At the PBEsol level, KLaNb2O6 (P4/mmm, tetragonal) shows an energy of formation of -2.84 eV/atom.

According to WC, Mg3P2 (P-3m1, trigonal) has an energy of formation of -0.68 eV/atom. Measurements on Mg3P2 (Ia-3) find a formation enthalpy of -464.42 kJ/mol (298 K).

According to PBE+D3(BJ), ZrSnS4 (P-3m1, trigonal) has an energy of formation of -1.10 eV/atom.

At the PET-OMat-S (machine-learned potential) level, Mn4CoPtNi2 (P4mm, tetragonal) shows an energy of formation of -0.13 eV/atom.

At the r2SCAN+rVV10 level, Pb6SSe5 (C2/m, monoclinic) (remark: doubtful: it includes the strain energy of another functional's geometry) shows an energy of formation of -0.69 eV/atom.

According to r2SCAN, TiWCN (Pmm2, orthorhombic) (remark: doubtful: it includes the strain energy of another functional's geometry) has an energy of formation of -0.62 eV/atom.

At the PBEsol level, ordered Ge1.5Si0.5C (P3m1, trigonal) (remark: doubtful: it includes the strain energy of another functional's geometry) shows an energy of formation of 0.36 eV/atom.

At the PBEsol level, ZnTlGe (P63mc, hexagonal) shows an energy of formation of 0.23 eV/atom.

According to SCAN, ordered Mg0.25Zn0.75Te (Cm, monoclinic) (remark: doubtful: it includes the strain energy of another functional's geometry) has an energy of formation of -0.58 eV/atom.

According to PBE, CuInO2 (P3m1, trigonal) has an energy of formation of -0.87 eV/atom.

At the PBEsol level, CSi3O8 (C2/m, monoclinic) shows an energy of formation of -1.93 eV/atom.

According to PBEsol, ordered In0.5Ga0.5Sb (P3m1, trigonal) has an energy of formation of -0.07 eV/atom.

At the MACE-MPA-0 (machine-learned potential) level, ordered W0.5Mo0.5 (P4/mmm, tetragonal) shows an energy of formation of 0.00 eV/atom.

At the PBE level, TiWSn4 (Fdd2, orthorhombic) (remark: doubtful: it includes the strain energy of another functional's geometry) shows an energy of formation of 0.00 eV/atom.

At the PBE level, Al2B2N3P (Pmm2) (remark: doubtful: it includes the strain energy of another functional's geometry) shows an energy of formation of -0.16 eV/atom.

At the PBE+D3(BJ) level, SbP2 (P21/m) shows an energy of formation of 0.14 eV/atom.

According to PET-OMAD-S+D3(BJ) (machine-learned potential), ZnGa2S4 (Fd-3m, cubic) has an energy of formation of -0.79 eV/atom.

According to r2SCAN, CoNiCu2 (Cmmm, orthorhombic) (remark: doubtful: it includes the strain energy of another functional's geometry) has an energy of formation of 0.13 eV/atom.

At the PBE level, Cu2SnMoSe6 (R3, rhombohedral) shows an energy of formation of -0.20 eV/atom.

According to PBEsol, Sr2InSbO6 (P4/mmm) has an energy of formation of -2.17 eV/atom.

According to MACE-MPA-0 (machine-learned potential), NbZrTi2O8 (P-4m2, tetragonal) has an energy of formation of -3.02 eV/atom.

At the PBE level, Y2Fe2Co15 (R-3m) shows an energy of formation of -0.11 eV/atom.

At the SCAN level, Pb4SiGe3 (Pm) (remark: doubtful: it includes the strain energy of another functional's geometry) shows an energy of formation of 0.26 eV/atom.

At the LDA level, Ta2Nb2CN3 (I4/mmm, tetragonal) (remark: doubtful: it includes the strain energy of another functional's geometry) shows an energy of formation of -1.13 eV/atom.